First-principles data

Compound	Functional	Remark	Reaction energy (each species adsorbed separately) [eV]
reaction Ru(CH3)Cp(CO)* → RuCp(CO)* + CH3* on Ru(0001)	RPBE//rev-vdW-DF2	this method puts whole depositions too far uphill	-0.84